DFT results

Ca1 Ge2 Hf1 S6 (R3) | HSE06 | theoretical bandgap: 2.32 eV